DFT results

- hexagonal lanthanum oxide [P-3m1], pair made of a substitutional nitrogen impurity at the oxygen site and hydrogen in an interstitial position, in its lowest form at each charge: r²SCAN (remark: the pair may not be bound; not checked against measurements) relaxation volume of the defect with charge -2, electron chemical potential at the VBM 7.2 Å3, Ω_rel for q = -2 with EF at the conduction-band minimum 6.6 Å3, dE_f/dε_∥ ((001) biaxial strain, tension positive, charge state -2, EF = E_VBM) -158 meV/%, slope of defect formation energy vs. tensile strain, uniaxial stress along [100], charge -2, Fermi level at the valence band edge -30 meV/%
- h-boron nitride, silver in an interstitial position: HSE06 (remark: a lower state may be missing; less sure for a partly filled d or f shell; a charge may not be stable; the host's gap may be too narrow; this method missed its lab check) ε(+1/0) − Ev 4.24 eV, Ec − ε(+1/0) 1.27 eV, ε(0/−1) − Ev 4.33 eV, Ec − ε(0/−1) 1.19 eV
- T-phase (P42/nmc) ZrO2 (110) film with 6 layers of metal ions and vacuum on both sides, indexed on a 3.6 × 3.6 × 5.2 Å cell, with 1 HCl taken up on each face per 26 Å² cell: r²SCAN on r²SCAN+rVV10 geometries (remark: not checked against measurements; the film left that phase as it relaxed, and what it became depends on the search) slab energy in excess of the bulk crystal and free HCl at 0 K, divided by the total area of both surfaces 0.267 J/m^2, excess energy over the bulk monoclinic (P21/c) polymorph and free HCl molecules at 0 K 153.2 meV per cation, reaction energy per HCl taken up by the bare film (negative if exothermic) -2.654 eV
- gas-phase reaction MoO2Br2 + Si(NH2)4 → MoO(NHSi(NH2)3)(OH)Br2, second reactant: a molecular model of an amino group; surface modeled: silicon nitride: transition-state theory with Eckart tunneling on ωB97M-V//ωB97X-D3(BJ) (ωB97X-V for some structures) (remark: not checked against measurements; another of the model's groups binds in the highest saddle, which may lie too low) base-10 logarithm of the limiting high-pressure rate constant k∞ in cm³ molecule⁻¹ s⁻¹ at 100 °C -23.6, base-10 logarithm of the limiting high-pressure rate constant k∞ in cm³ molecule⁻¹ s⁻¹ at 200 °C -22.0, base-10 logarithm of the limiting high-pressure rate constant k∞ in cm³ molecule⁻¹ s⁻¹ at 300 °C -20.9, base-10 logarithm of the limiting high-pressure rate constant k∞ in cm³ molecule⁻¹ s⁻¹ at 400 °C -20.1
- HfZrO4 [P21], Ta on Zr's site, an ordered alloy: G₀W₀@r²SCAN + r²SCAN relaxation energies (remark: spin-orbit coupling matters here, and is left out; less sure for a partly filled d or f shell; the host's gap may be too narrow; not converged with the cell's size; not checked against measurements) ε(+1/0) − Ev 4.80 eV
- bare ruthenium(0001), reaction [C4H7O]* + Hf(NMe2)4 → NMe2* + [C4H7O]Hf(NMe2)3* (Hf(NMe2)4 = tetrakis(dimethylamido)hafnium) at a full inhibitor layer of butanal (bound by butanal → C4H7O* + ½ H2; 3.8 per nm²), 1.57 nm² cell: rev-vdW-DF2//r²SCAN+rVV10 (remark: not checked against measurements) reaction energy with the products still adsorbed, referenced to the separated reactants 0.10 eV
- monoclinic hafnium oxide, hafnium self-interstitial, net spin 0 μB at charge +2 and 1 μB at charge +1: r²SCAN (remark: a lower electronic state was found; the host also self-traps holes; such barriers missed their lab check, and real ones can be far lower) non-radiative hole-capture barrier by Marcus theory, starting from charge state +1 2.39 eV
- dissociation of adsorbed Ir(CH2CHCH2)3 into adsorbed Ir(CH2CHCH2)2(CH2CCH2) and H on Ir(111): RPBE//rev-vdW-DF2 (remark: the reactant is unbound in this method, so this means little) activation barrier relative to the adsorbed reactant 0.38 eV
- N dopant at the O site of amorphous In-Ga-O with cation ratio In:Ga = 3:1, at an O site originally bonded to In at 2.06 Å, In at 2.07 Å, In at 2.10 Å: HSE06 (remark: a learned potential made the glass; not checked against measurements, and a related check on crystals missed; the RPA puts such levels lower in energy; one site in one model) Ec − ε(+1/−1) 0.06 eV
- polar orthorhombic (Pca21) Hf0.5Zr0.5O2 with Ce on 6.25% of the cation sites, clamped to the polar phase's (111) plane at 0% biaxial strain, in its own lowest orientation, one quasi-random Hf15Zr15Ce2O64 cell: HSE06 on r²SCAN+rVV10 geometries (remark: not checked against measurements) energy of the highest filled state with respect to the polar Pca2_1 film's, with the anions as the alignment reference 0.00 eV, conduction band minimum relative to that of the polar Pca21 film (aligned at the anions) 0.00 eV
- Y in place of Hf at the 180° domain wall on (100) in polar orthorhombic (Pca21) HfO2, with the tetragonal pattern kept and the polar layers in register, charge -1, defect at (0.5, 0, 0.5) of the non-polar parent's cell, one defect per 51 Å² of wall, wall moving with oxygen staying in its cation tetrahedron: PBEsol on r²SCAN+rVV10 geometries (remark: not checked against measurements; depends on the cell's width) ΔE‡ for motion of the undefected domain wall, same area of wall 0.321 eV
- Si(111), with one H on each top Si atom, etch step (*Si)3Si• + CCl4(g) → (*Si)3SiCl + CCl3(g) (the dangling bond taking Cl from CCl4), 1.15 nm² cell: r²SCAN+rVV10 (remark: its k-points omit Γ, so the gap may be too wide) computed pre-reaction bandgap of the thin slab with surface states 1.10 eV, computed thin-slab band gap including surface states after the reaction step and removal of any gaseous product 1.42 eV
- adsorbed InCl3 on hydroxylated anatase-TiO2(001), 4.7 terminal OH/nm², coverage 0.78 per nm², intact: RPBE-D3//r²SCAN+rVV10 (remark: not checked against measurements; the real surface's reconstruction is left out; counts from the monomer, though the vapour can be largely dimers) adsorption energy (negative if bound) -1.46 eV
- zinc-blende CdS [F-43m], interstitial C: G₀W₀@r²SCAN + r²SCAN relaxation energies (remark: a lower state may be missing; an unsure finite-size correction; not converged with the cell's size; not checked against measurements) ε(+4/+3) − Ev 0.62 eV, ε(+3/+1) − Ev 0.97 eV
- quartz (silica) [P3221], pair made of a substitutional germanium impurity at the silicon site and a substitutional nitrogen impurity at the oxygen site, charge +1, spin 1, about C1 symmetry, nucleus: O with 2 Si at 1.58 to 1.64 Å, 2.67 Å from the atom with the most spin: DD-PBE0 on HSE06 geometries isotropic ¹⁷O hyperfine constant A_iso -0.81 MHz, b(¹⁷O) in A∥ = a + 2b -2.07 MHz, e²qQ/h for ¹⁷O -5.41 MHz, net unpaired spin inside the atomic Voronoi polyhedron 0.021 electrons
- clean Si(001)-(2×1) with one subsurface Sb atom just below the reaction site, reaction PH3(g) → PH2* + H* (dissociative adsorption) at the two atoms of one dimer (bare Si and bare Si), 2.36 nm² cell: rev-vdW-DF2//r²SCAN+rVV10 (remark: r2SCAN+rVV10 missed its lab check on barriers) activation energy with respect to the adsorbed reactant 0.76 eV, ΔETS with reactants at infinite separation as reference -0.33 eV, backward reaction barrier 1.58 eV
- amorphous In-Zn oxide (In:Zn = 1:2), O atom (bonded to 2 In and 2 Zn; 3.51 Å from the defect) at an O vacancy (charge 0; the missing O was bonded to 2 In and 2 Zn; nearest metals In at 2.0 Å, Zn at 2.0 Å, Zn at 2.1 Å, In at 2.4 Å and Zn at 3.4 Å): LAK on r²SCAN geometries (remark: such values missed their lab check; a learned potential made the glass; it may ionize in a larger cell) ¹⁷O quadrupole coupling constant (C_Q) 1.86 MHz
- amorphous HfO2/amorphous In2O3 heterostructure, Hf atom (bonded to 6 O at 2.03 to 2.12 Å; 2.8 Å into the amorphous HfO2 from the interface) in a stack: HSE06 (remark: one small model of the interface) ground-state IAO charge of Hf 1.49 e
- interstitial O in amorphous In-Ga oxide (In:Ga = 2:1), at a site where it rests at charge 0 as a peroxide ion, with O bonded to Ga at 2.02 Å, Ga at 2.02 Å, In at 2.30 Å, and O bonded to In at 2.20 Å, In at 2.21 Å, Fermi level at the conduction band minimum, against ½O2: HSE06 (remark: a learned potential made the glass; not checked against measurements, and a related check on crystals missed; one site in one model) formation energy in charge state 0 0.92 eV, formation energy in charge state -2 -0.53 eV
- SiI2N(C(CH3)(NCH3))(CH3) adsorbed on Ni/Si-terminated NiSi(010) (axes b < a < c): rev-vdW-DF2 C-C bond length of the adsorbed species 1.52 Å, N-Si bond length of the adsorbed species 1.80 Å, largest Si-I bond length inside the adsorbate 2.82 Å
- third intermediate in the aqueous cleavage of the Si-O bond of Si(OH)2-O in the ring Si(OH)2O(SiH2O) (a cluster model of strained SiO2) by OH⁻, 3 further explicit waters, etchant at 1 mol/L, associative path; at this point: adduct: B3LYP-D4/C-PCM silicon–oxygen separation along the bond to the leaving group 1.921 Å
- initially unpassivated NiAl(110) with chlorine adsorbed to an areal density of 4.3 atoms/nm², 0.92 nm² cell: r²SCAN+rVV10 mean Bader charge (added Cl bonded to 1 Al and 1 Ni) -0.74 e, mean Cl-Ni bond length (added Cl bonded to 1 Al and 1 Ni) 2.376 Å, mean Cl-Al bond length (added Cl bonded to 1 Al and 1 Ni) 2.292 Å
- gaseous Ga(allyl)2, name: bis(allyl)gallium: binary-encounter-Bethe (BEB) theory on Hartree-Fock orbitals with an ωB97M-V threshold (remark: not checked against measurements) maximum total electron-impact ionization cross section 18.3 Å², energy of the electron-impact ionisation cross-section maximum 71 eV
- the 180° domain wall on (11-20) in wurtzite Zn0.917Mg0.083O, the armchair inversion boundary, one random arrangement of 240 sites: LDA on r²SCAN+rVV10 geometries (remark: not checked against measurements) domain wall energy density 215 mJ/m², mean energy barrier for one-step propagation of a planar domain wall 143 mJ/m²